When Mo_Zn-doped MgZnO₂ (Pmc21) at 6.25% site fraction, 1.3×10²¹ Mo/cm³ (ordered alloy, periodic array of neutral dopants, at the undoped r2SCAN lattice, site symmetry 1, no spin-orbit coupling) is calculated with HSE06 on r²SCAN geometries (remark: not checked against measurements; another form is close in energy, and other methods may prefer it), the Mo d-band center (majority spin, in the conduction band) relative to the valence band maximum is 5.67 eV, the onset of the majority-spin Mo d-derived states in the conduction band above the VBM is 5.65 eV, the majority-spin Mo d band top in the conduction band, referenced to the valence band maximum is 5.70 eV, the electron filling of the spin-majority Mo d-derived level in the conduction band is 0.0 % and the Mo-projected weight of the spin-majority Mo d states in the conduction band is 62 %.